DFT results

compound; space group; system; method; remark; A_iso(⁸⁹Y) [MHz]; Y-89 axial HFCC b (A∥ = a_iso + 2b) [MHz]
HZO; Pc, no. 7; nearest-neighbor Y_Hf–Sr_Hf pair, polar orthorhombic phase, Hf and Zr in alternate (001) planes, charge 0, spin 1/2, about C1 symmetry, nucleus: Y with 8 O at 2.11 to 2.53 Å, part of the defect, 4.35 Å from the atom with the most spin; DFT-HSE06; "a lower, rearranged state exists; the isotropic part lacks core polarization"; -0.43; -0.30
monoclinic zirconium oxide; -; nearest-neighbor V_O–Y_Zr pair, charge 0, spin 1/2, on the O site with 3 Zr at a mean 2.09 Å, about C1 symmetry, nucleus: Y with 6 O at 2.16 to 2.29 Å, part of the defect, 4.08 Å from the atom with the most spin; r2SCAN on HSE06 geometries; "hardly checked against measurements for such a metal; the isotropic part lacks core polarization"; -38.2; -4.40
anatase titania; I4_1/amd, no. 141; nearest-neighbor H_i–Y_Ti pair, charge +1, spin 1/2, about Cs symmetry, nucleus: Y with 6 O at 2.14 to 2.34 Å, part of the defect, 2.34 Å from the atom with the most spin; PBEsol on HSE06 geometries; "a lower, rearranged state exists; the isotropic part lacks core polarization"; 4.04; -0.35
hexagonal lanthanum(III) oxide; P-3m1, no. 164; nearest-neighbor Y_La–Si_La pair, charge 0, spin 1/2, about Cs symmetry, nucleus: Y with 7 O at 2.19 to 2.96 Å and 1 Si at 3.19 Å, part of the defect and with the most spin; DFT-HSE06; "this charge is never the stable one; the isotropic part lacks core polarization"; -17.3; -0.97